Simulation summary

According to PBE0-D3(BJ) on r2SCAN+rVV10 geometries, the reaction Si-H + H2 → Si-H + H2 of one molecule with one Si-H bond in a-SiCN:H with 21 at.% H (modeled as Si46N32C26H28) (at one 1.49 Å bond picked as typical, with the attacked Si bonded to 1 H, 2 N and 1 C, and the leaving H to 1 Si) (remark: the glass is a bond-switching model; this glass's gap and easiest reactions may be those of defects) has a calculated Γ-point band gap of the cell before the molecule is introduced of 3.19 eV, a calculated reactant-state energy gap of the cell at the Gamma point (molecule alongside) of 3.19 eV, a calculated E_g(Γ) at the transition state of 3.19 eV and a calculated supercell band gap at Γ in the product state of 3.19 eV.

At the PBE0-D3(BJ) on r2SCAN+rVV10 geometries level, the reaction Si-N + HCl → Si-Cl + H-N of one molecule with one Si-N bond in Si-rich a-SiN:H with 13 at.% H (Si52N56H16 model) (at one 1.76 Å bond picked for a low product, with the attacked Si bonded to 1 H, 2 N and 1 Si, and the leaving N to 3 Si at angles of 119° and 125° to the bond) (remark: the glass is a bond-switching model; the highest of 2 saddles; leaves out any barrier to the bond's final parting; a higher saddle may lie on the way) shows a calculated E_g(Γ) at the transition state of 4.06 eV.

According to PBE0-D3(BJ) on r2SCAN+rVV10 geometries, the reaction Ti-O + H2S → Ti-SH + H-O of one molecule with one Ti-O bond in TiO2 in non-crystalline form (at one 2.08 Å bond picked for a low transition state and for a low product, with the attacked Ti bonded to 5 O, and the leaving O to 2 Ti at an angle of 143° to the bond) (remark: a learned potential made the glass; the attacked bond doesn't fully break) has a calculated E_g(Γ) at the transition state of 3.96 eV and a calculated supercell band gap at Γ in the product state of 3.84 eV.

According to PBE0-D3(BJ) on r2SCAN+rVV10 geometries, the reaction Si-O + CH3OH → Si-OCH3 + H-O of one molecule with one Si-O bond in amorphous Zn2SiO4 (at one 1.58 Å bond picked for a low transition state, with the attacked Si bonded to 4 O, and the leaving O to 1 Si and 1 Zn at an angle of 136° to the bond) (remark: a learned potential made the glass; the attacked bond doesn't fully break; a higher saddle may lie on the way) has a calculated E_g(Γ) at the transition state of 4.77 eV.

According to r2SCAN+rVV10, the reaction Zn-O + NH3 → Zn-NH2 + H-O of one molecule with one Zn-O bond in ZnSnO3 in non-crystalline form (at one 1.96 Å bond picked for a low product, with the attacked Zn bonded to 4 O, and the leaving O to 3 Zn and 1 Sn at angles of 98°, 109° and 148° to the bond) (remark: a learned potential made the glass) has a calculated Γ-point band gap of the cell before the molecule is introduced of 1.22 eV and a calculated reactant-state energy gap of the cell at the Gamma point (molecule alongside) of 1.18 eV.

At the r2SCAN+rVV10 level, the reaction Nb-O + HCl → Nb-Cl + H-O of one molecule with one Nb-O bond in Nb2O5 in non-crystalline form (at one 1.87 Å bond picked for a low product, with the attacked Nb bonded to 5 O, and the leaving O to 2 Nb at an angle of 111° to the bond) (remark: a learned potential made the glass) shows a calculated Γ-point band gap of the cell before the molecule is introduced of 3.10 eV.

At the PBE0-D3(BJ) on r2SCAN+rVV10 geometries level, the reaction Zn-O + NH3 → Zn-NH2 + H-O of one molecule with one Zn-O bond in InGaZnO4 in non-crystalline form (at one 1.97 Å bond picked as typical, with the attacked Zn bonded to 5 O, and the leaving O to 1 Ga, 1 Zn and 1 In at angles of 99° and 126° to the bond) (remark: a learned potential made the glass; the attacked bond doesn't fully break) shows a calculated E_g(Γ) at the transition state of 3.30 eV and a calculated supercell band gap at Γ in the product state of 3.04 eV.

According to PBE0-D3(BJ) on r2SCAN+rVV10 geometries, the reaction Ga-O + H2 → Ga-H + H-O of one molecule with one Ga-O bond in amorphous Ga2O3 (at one 1.84 Å bond picked as typical, with the attacked Ga bonded to 5 O, and the leaving O to 3 Ga at angles of 99° and 129° to the bond) (remark: a learned potential made the glass) has a calculated Γ-point band gap of the cell before the molecule is introduced of 4.38 eV and a calculated reactant-state energy gap of the cell at the Gamma point (molecule alongside) of 4.46 eV.